Computed values

Formula	Case	Theory	Remark	0/-1 trap level above the valence band edge of 4H-SiC [eV]
V_Si near the 4H-SiC/SiO2 interface, SiO2 on both polar faces	0.7 Å into the 4H-SiC from interface 1, the Si face, (0001), of 4H-SiC against SiO2, at a site bonded to 3 C + 1 O	HISS	one site in one model; a metastable level in HSE06; the defect moves or rebonds away from this site; includes a wider rearrangement of the stack; its rebonding leaves an atom further out short of a bond; a broken-symmetry spin state; the same calculation in HSE06 missed its lab check	2.48